Calculated properties

With RPBE//rev-vdW-DF2, we obtain for the reaction RuF5* + AlCl3* → AlCl3F* + RuF4* on Al/Ru-terminated RuAl(110) (remark: this method puts whole depositions too far uphill) a reaction energy with each species adsorbed separately of -1.30 eV.
With DFT (r2SCAN), we obtain for In_Hf-In_Hf in monoclinic HfO2 (q = 0) a Bader effective charge of an individual O atom at a distance of 3.9 Å from the defect center of -1.34 e, a Bader effective charge of an individual Hf atom at a distance of 4.2 Å from the defect center of 2.65 e, an average Bader charge of 2 Hf atoms 4.5 Å from the defect center of 2.65 e, a Bader effective charge of an individual O atom at a distance of 5.4 Å from the defect center of -1.34 e and a Bader effective charge of an individual O atom at a distance of 5.7 Å from the defect center of -1.30 e.
Calculations on the reaction In (adatom) + Si (top layer) → In (top layer) + Si (adatom) (an adatom's exchange into the top layer) on clean Si(001)-2×1, strained by +1.5% in its plane (2.44 nm² cell) with RPBE//r2SCAN+rVV10 (remark: not checked against measurements; its electronic state is in doubt) yield a reaction energy ΔE of 0.89 eV.
Calculations on an O atom (neighbours Ga at 1.85 Å (which has 4 O), Zn at 2.02 Å (4 O), Ga at 2.15 Å (6 O), In at 2.17 Å (5 O); 3.77 Å from the defect) at an O vacancy (charge +2; the missing O was bonded to 1 In, 2 Ga and 1 Zn; nearest metals In at 2.0 Å, Ga at 2.0 Å, Zn at 2.2 Å, Ga at 2.4 Å and Ga at 3.4 Å) in In-Ga-Zn oxide (amorphous, 2:3:1 metal atomic ratio) (1 eV broadening applied, energy calibrant: measured ZnO peak) with r2SCAN with a full core hole (remark: not checked against measurements; a learned potential made the glass; includes a lasting rearrangement of the glass) yield a maximum cross section σ_max of the sole O K-edge absorption peak of 1.44 Mb.
Calculations on solid Sc(thd)3 (molecular crystal in C2/c with Z = 4 in the primitive cell, ordered approximant of a disordered structure) with PBE0-D4//rev-vdW-DF2 (remark: the same calculation in rev-vdW-DF2 missed its lab check on differences between like compounds) yield a sublimation energy excluding zero-point and thermal contributions of 132.1 kJ/mol, a ΔH_sub(298 K) of 129.5 kJ/mol and a dispersion component (D4) of the static energy of sublimation of 159.6 kJ/mol.
Calculations on the tetragonal polymorph of HfO2 (P42/nmc) with 6.25% of its cation sites taken by Sr and 6.25% by W (stress-free, Hf28Sr2W2O64 SQS supercell, one configuration) with hybrid DFT (HSE06) (remark: not checked against measurements; the tetragonal cell is distorted, and is tetragonal only on average) yield a calculated bandgap energy (counting any defect levels) of 4.3 eV.
Calculations on an isolated Pt adatom on Cu(111) under 1.5% biaxial tensile strain with transition-state theory on PBEsol with r2SCAN+rVV10's prefactor (remark: not checked against measurements; only a scale, as the barrier is under 3 kT) yield a hop frequency per pathway in the easiest direction at 25 °C of 2e+11 s⁻¹, a hop frequency per pathway in the easiest direction at 100 °C of 3.1e+11 s⁻¹, a hop frequency per pathway in the easiest direction at 250 °C of 5.3e+11 s⁻¹ and a hop frequency per pathway in the easiest direction at 400 °C of 7.1e+11 s⁻¹.
With HSE06 on r2SCAN geometries, we obtain for an O atom (bonded to 1 In and 2 Ga; 3.14 Å from the defect) at interstitial H (charge +1; as a hydroxyl; nearest metals Ga at 2.2 Å, Ga at 2.4 Å, Ga at 2.5 Å, In at 2.9 Å and Ga at 3.3 Å) in amorphous In-Ga oxide (In:Ga = 1:2) (remark: such values missed their lab check; a learned potential made the glass) a ¹⁷O quadrupolar coupling constant C_Q of 4.70 MHz.
Calculations on the bimolecular gas-phase exchange AlH(CH3)2 + GeH4 → AlH2(CH3) + GeH3CH3 with transition-state theory with Eckart tunneling on ωB97M-V//ωB97X-D3(BJ) (remark: not checked against measurements) yield a log10 per-collision reaction probability (HPL, 100 °C) of -21.1, a log10 per-collision reaction probability (HPL, 200 °C) of -17.6, a log10 per-collision reaction probability (HPL, 300 °C) of -15.3 and a log10 per-collision reaction probability (HPL, 400 °C) of -13.6.
Calculations on adsorbed atomic H on the (111) surface of Al (Fm-3m) (unreconstructed, with the B step (close-packed, with a triangular microfacet), on the vicinal (332) surface with terraces 13.1 Å wide, one H per 8.5 Å of step, with H at the step, in an hcp hollow, bonded to 1 Al of the step's edge and 2 Al of the terrace) with DFT (PBEsol) (remark: not checked against measurements; on a coarse k-mesh; may be a saddle) yield a relative energy (lowest-energy step site set to zero) of 0.30 eV.
With r2SCAN ΔSCF on r2SCAN+rVV10 geometries, we obtain for a C atom (in CF; bonded to F, and to O and Al of the surface) of reacted CF2 (split into CF (on Al and O) and F (on Al)) on bare amorphous Al2O3 (coverage 0.90 per nm²) (remark: its lab check passed, but had no case like this; one small patch, and a learned potential made the glass; other products may be lower; less sure, as electrons probably drifted into a level that the hole pulls down) an E_B(C 1s) (adsorbate-free surface E_vac = 0, calibrated to one experimental line) of 295.16 eV.
With r2SCAN+rVV10, we obtain for GaN (wurtzite), Zn content 37.5% and W content 12.5% of cation sites (stress-free, Ga24Zn18W6N48 SQS supercell, one configuration) a density of 6.712 g/cm3.
With r2SCAN+rVV10, we obtain for the reaction O-GeH3* + NH3 → O-GeH2(NH2)* + H2 (co-reactant's ligand exchange; following O-H* + Ge2H6 → O-GeH3* + GeH4; the grafted Ge is bonded to one O of the surface; GeH3 = germyl) on low-cristobalite SiO2(101) carrying 4.9 single (Q³) SiOH groups per 100 Å² (cell area 1.63 nm²) (remark: this method missed its lab check on barriers) an activation energy E_a measured from the adsorbed state of 1.67 eV, a TS energy relative to isolated reactants of 0.94 eV and an E_a,rev (from adsorbed products) of 1.39 eV.
With RPBE on r2SCAN geometries, we obtain for an P atom inserted into amorphous Zr41Si11N48 (largest-void insertion with ionic relaxation, mean of the per-site values) (remark: the same calculation in r2SCAN missed its lab check; a learned potential made the glass; single hops understate the barrier to diffusion) an activation energy of the lowest-barrier elementary jump of 0.87 eV and an E_sol(TS) of the lowest-barrier hop, ref. bulk P of 0.78 eV.
With harmonic transition-state theory on RPBE//rev-vdW-DF2, we obtain for cleavage of Si2H6* into SiH3SiH2* + H* on a CoSi2(111) slab terminated by Si and pre-covered by 5.4 SiCl per nm² (supercell area of 1.12 nm²) (remark: an adsorbed state may be short-lived) a base-10 logarithm of the per-site reverse rate constant in s⁻¹ at 300 °C and unit coverages of 3.2.
With HISS, we obtain for Ga_Ti in rutile TiO2 (P42/mnm) (spin magnetic moments of 2 and 1 μB in charge states +1 and 0, respectively) (remark: depends on the cell's size; such values missed their lab check) a ħΩ (charge +1, +1/0 configuration coordinate) of 35 meV, a structural relaxation energy of the q = 0 state from the atomic positions of the q = +1 state of 1.58 eV, a HR factor, q = 0, starting at the q = +1 geometry of 38, a ħΩ (charge 0, +1/0 configuration coordinate) of 38 meV and a free-to-bound emission linewidth at 0 K (electron capture in charge state +1) of 0.60 eV.
With LAK on r2SCAN geometries, we obtain for an O atom (neighbours Ga at 1.81 Å (which has 4 O), Zn at 1.93 Å (3 O), Zn at 1.96 Å (4 O); 2.93 Å from the defect) at an O vacancy (charge +1; the missing O was bonded to 1 Ga and 3 Zn; nearest metals Ga at 1.7 Å, Zn at 2.0 Å, Zn at 2.6 Å, Zn at 2.8 Å and Ga at 3.2 Å) in amorphous oxide of Ga and Zn in the atomic ratio 1:5 (remark: not checked against measurements; a learned potential made the glass; this form is never the stable one in HSE06) a one-third of the trace of the ¹⁷O hyperfine tensor of -24.2 MHz, a ¹⁷O HFC tensor principal value of least magnitude of -16.4 MHz, a ¹⁷O hyperfine principal value (intermediate in magnitude) of -16.8 MHz and a largest-magnitude principal component of the oxygen-17 hyperfine interaction of -39.4 MHz.
With ωB97M-V/SMD//B3LYP-D4 with no outer waters and a literature proton hydration energy, we obtain for the reaction [Ru(C2H3O2)(H2O)5]⁺(aq) ⇌ [Ru(C2H3O2)(OH)(H2O)4](aq) + H⁺(aq) (ligand, in any protonation state: acetate) (remark: this method missed its lab check; the method's mean absolute error on like measurements is 4.1 log units) a negative base-10 logarithm of the acid dissociation constant at 25 °C of 10.6 and a standard Gibbs free energy of reaction at 25 °C of 60.5 kJ/mol.
With PBEsol ΔSCF on HSE06 geometries, we obtain for an O atom (bonded to 1 Si at 1.64 Å, 1 Hf at 2.21 Å and 1 Zr at 2.21 Å; 4.5 Å from the defect's centre; 0.9 Å into the amorphous Hf0.5Zr0.5O2 from the interface) at an O vacancy (charge 0; 3.1 Å into the amorphous SiO2 from the interface) in a stack of amorphous Hf0.5Zr0.5O2 on amorphous SiO2 (remark: atoms' shifts narrowly missed their lab check; one small model of the interface) a ΔBE(O 1s) vs. the interior mean of defect-free amorphous Hf0.5Zr0.5O2 of 0.85 eV, an initial-state component of the O 1s binding-energy shift, referenced to the average peak position inside the pristine a-Hf0.5Zr0.5O2 of 0.21 eV and a total minus initial-state O 1s BE shift, both measured from the mean line inside the amorphous Hf0.5Zr0.5O2 with the defect absent of 0.64 eV.
Calculations on Fe (Im-3m) (in tension along [110], other stresses relaxed) with DFT (PBEsol) yield a volume change at 1% tensile strain of 0.4 %, a volume change at 2.5% tensile strain of 1.2 %, a volume change at 5% tensile strain of 2.6 %, a volume change at 7.5% tensile strain of 4.1 %, a volume change at 10% tensile strain of 5.7 % and a volume change at 12.5% tensile strain of 7.4 %.
Calculations on thermal ALD of rhodium films on Rh(100) from Rh(CH2CHCH2)(CO)2, with O3 as the second reactant (doses: 10 Pa for 2 s then 100 Pa for 10 s, with 5 s purges) with a mean-field microkinetic model on r2SCAN+rVV10//rev-vdW-DF2 (worse than guessing on published processes) (remark: this model missed its lab check; the model has no sink for the precursor's carbon, so any that stays limits growth; saturation is unsure, as dense layers rebuild the surface; self-limited growth) yield a net Rh deposition per ALD cycle at 100 °C of 3.5 atoms/nm², a net Rh deposition per ALD cycle at 200 °C of 5.1 atoms/nm², a net Rh deposition per ALD cycle at 300 °C of 4.7 atoms/nm² and a net Rh deposition per ALD cycle at 400 °C of 4.5 atoms/nm².
Calculations on Te_O in monoclinic ZrO2 (charge +1, spin 1/2, on the O site with 3 Zr at a mean 2.09 Å, about C1 symmetry, nucleus: O with 4 Zr at 2.09 to 2.38 Å, 2.87 Å from the atom with the most spin) with PBEsol on HSE06 geometries (remark: this charge is never the stable one) yield an isotropic part of the ¹⁷O hyperfine tensor of -7.01 MHz, an A_dip(¹⁷O) (A∥ = A_iso + 2A_dip) of -1.78 MHz, a C_Q(¹⁷O) of -1.06 MHz and a net unpaired spin inside the atomic Voronoi polyhedron of 0.014 electrons.
Calculations on a Zn atom (bonded to 5 O at 1.95 to 2.32 Å) in In-Ga-Zn oxide (amorphous, 1:3:2 metal atomic ratio) (quenched sample no. 6, free of defects) with r2SCAN with semicore states (remark: such values missed their lab check; a learned potential made the glass) yield a ⁶⁷Zn NMR quadrupolar coupling parameter C_Q of -23.3 MHz.
With transition-state theory with Eckart tunneling on ωB97M-V//ωB97X-D3(BJ), we obtain for the gas-phase protolysis Mo(CH2CHCH2)Cp(CO)2 + HN(CH3)2 → Mo(N(CH3)2)Cp(CO)2 + CH3CHCH2 (remark: this method missed its lab check on rates) a log10 of the high-pressure-limit rate constant (cm³ molecule⁻¹ s⁻¹) at 100 °C of -30.8, a log10 of the high-pressure-limit rate constant (cm³ molecule⁻¹ s⁻¹) at 200 °C of -27.6, a log10 of the high-pressure-limit rate constant (cm³ molecule⁻¹ s⁻¹) at 300 °C of -25.4 and a log10 of the high-pressure-limit rate constant (cm³ molecule⁻¹ s⁻¹) at 400 °C of -23.8.
With r2SCAN ΔSCF, we obtain for an In atom (with a share of the trapped electrons; neighbours O at 2.18, 2.19, 2.22, 2.31 and 2.49 Å; nearest metal Ga at 2.79 Å; 4.82 Å from the defect) at an O vacancy holding one H (charge -1; as H on metal; the missing O was bonded to 1 In and 2 Ga; nearest metals Ga at 1.7 Å, In at 2.0 Å, Ga at 3.0 Å, Ga at 3.5 Å and Ga at 3.5 Å) in amorphous In-Ga oxide (In:Ga = 1:1) (remark: not checked against measurements; a learned potential made the glass; it may ionize in a larger cell; metals trap two of the electrons, and in HSE06 such forms are almost never as stable as charge +1; includes a lasting rearrangement of the glass; without the cell's charged background, about 0.2 eV higher per unit of positive charge) an In 3d core-level binding energy shift relative to the In average in the defect-free film of -0.56 eV.
With hybrid DFT (HSE06), we obtain for Sn_C in B4C (Cm) (at the 2a Wyckoff position with 6 B nearest neighbours, average distance 1.74 Å) (remark: the host's gap may be too narrow) a (0/+) charge transition level above the VBM of 0.12 eV and a (0/+) charge transition level below the CBM of 3.69 eV.
With DFT (r2SCAN), we obtain for MgZnO2 (Pmc2₁) with 6.25% W substitution for Zn (1.3×10²¹ cm⁻³) (ordered alloy, periodic array of neutral dopants, at the undoped r2SCAN lattice, site symmetry 1, no spin-orbit coupling) (remark: not checked against measurements; another form is close in energy, and other methods may prefer it) a calculated centroid of the lowest majority-spin W-d-derived gap state relative to E_VBM of 1.83 eV, a calculated bottom of the lowest majority-spin W d level in the gap (above the valence band edge) of 1.60 eV, a calculated top of the lowest majority-spin W-d gap state relative to the VBM of 1.95 eV, a fractional occupation of the lowest majority-channel W d level in the gap of 100 % and a share on W of the lowest majority-spin W d level in the gap of 57 %.
With PBEsol on r2SCAN+rVV10 geometries, we obtain for the short-circuited Ru(0001)/Pca2_1-Hf0.5Zr0.5O2(111)/Ru(0001) heterostructure (6 cation planes thick, ordered alloy, hcp Ru strained to fit the film, abrupt single-domain model, polarization counted from cubic fluorite, with V in place of all the outermost cations and 1/2 O added for each outermost cation at its top interface, polarized toward the top interface) (remark: not checked against measurements; sensitive to spin; the film became distorted at an interface) an out-of-plane electric field in the film (negative when opposite to the polarization) of 4.8 MV/cm.
Calculations on gaseous PGMEA (name: 1-methoxy-2-propyl acetate) with binary-encounter-Bethe (BEB) theory on G0W0 levels//ωB97X-D3(BJ) (remark: not checked against measurements) yield a Maxwell-averaged electron ionisation rate coefficient ⟨σv⟩ at T_e = 2 eV of 2.7e-16 m³/s, a Maxwell-averaged electron ionisation rate coefficient ⟨σv⟩ at T_e = 3 eV of 2.7e-15 m³/s, a Maxwell-averaged electron ionisation rate coefficient ⟨σv⟩ at T_e = 5 eV of 2.1e-14 m³/s and a Maxwell-averaged electron ionisation rate coefficient ⟨σv⟩ at T_e = 10 eV of 1.2e-13 m³/s.
Calculations on the band of the Ru-F stretch of F bonded to Ru and W (mixed with the Ru-W stretch of W bonded to four F and three Ru; one mode per cell) at the reacting site before the step WF4* → WF3* + F* (earlier: WF6 dissociates at its bond to F, then the fragment gives F to the face) on Ru(0001) with no preadsorbed species (1.0 nm² surface cell) with DFT (PBEsol) yield an average length of the stretching bonds of 2.201 Å.
With r2SCAN on HSE06 geometries, we obtain for Si on Y's site next to Si on Y's site in cubic Y2O3 (Ia-3) (charge +1, spin 1/2, on the Y site with 6 O at a mean 2.28 Å and the Y site with 6 O at a mean 2.28 Å, about C1 symmetry, nucleus: Si with 4 O at 1.66 to 1.69 Å, part of the defect, 3.78 Å from the atom with the most spin) (remark: this charge is never the stable one) a net unpaired spin inside the atomic Voronoi polyhedron of 0.005 electrons.
With harmonic transition-state theory on optB88-vdW//rev-vdW-DF2, we obtain for AlH2(Me-amd)* decomposition to AlH2* and Me-amd* on Co(0001) (Me-amd: N,N'-dimethylacetamidinate) (remark: the same calculation in rev-vdW-DF2 missed its lab check on barriers; only an estimate, as no saddle converged; a reactant or product has no intact minimum; further bonds break past the saddle) a log10 of the forward rate constant in s⁻¹ at 200 °C of -1.7, a log10 of the forward rate constant in s⁻¹ at 300 °C of 1.0, a log10 of the forward rate constant in s⁻¹ at 400 °C of 2.8 and a log10 of the reaction probability per incident gas molecule at 300 °C of 0.0.